First-principles data

ZrNbFe₂ (P4/mmm); DFT-HSE06 (remark: doubtful); formation energy per atom 0.1 eV atom⁻¹
Pt₇Ni (Fm-3m), (001)-plane biaxial strain: +2%; DFT (LDA); DOS within ~0.2 eV of EF 1.796 states/eV per atom; spin polarization near the Fermi level -22.91 %; largest single-site spin moment (m_max) 0.821 μ_B